Compound  Symmetry  Case  Functional  Remark  Surface energy σ [J m-2]
(11-20) Al6Cu2CoRu surface  No. 156  thickness t = 4.1 Å  r2SCAN meta-GGA  -  1.71
Ru5Pt4  I4/mmm  (001) surface, 7.6 Å film  r2SCAN meta-GGA  -  2.75
(100) Al3Ca2 surface  No. 43  thickness t = 5.1 Å  r2SCAN+D4  -  0.92
(001) SnRhTe surface  No. 14  thickness t = 12.0 Å  HISS+SOC  doubtful: it includes the strain energy of another functional's geometry  0.89